First-principles data

C$_{2}$TaTi (R3m, No. 160) was studied in SevenNet-0 (machine-learned potential), where its volume equals 10.9 A^3/atom. SiGe3O8 (P-4) was studied in PET-OMAD-S+D3(BJ) (machine-learned potential), where its enthalpy of mixing ΔH$_{mix}$ from the I$\bar{4}$2d end members SiO$_{2}$ and GeO$_{2}$ equals 7.921 meV/atom. IrAgSn4 (P4/mmm) was studied in DFT (r2SCAN), where its cell length a equals 4.588 angstrom, its unit-cell edge length c equals 6.657 angstrom, its volumetric mass density equals 9.183 g/cm3, its mean nearest-neighbour distance equals 2.800 angstrom and its average distance from Ag to its 8 nearest neighbors equals 2.888 angstrom. Within PET-OMAD-S (machine-learned potential), V4ZnGeC2 (P-6m2) is found to have an elastic tensor component C$_{44}$ of 115.0 GPa, a Poisson's ratio (Voigt–Reuss–Hill average) of 0.259, an isotropic aggregate V$_{P}$ of 6.679 km/s, a v$_{t}$ (polycrystal) of 3.811 km/s and an elastic Debye temperature θ$_{D}$ of 558.0 K.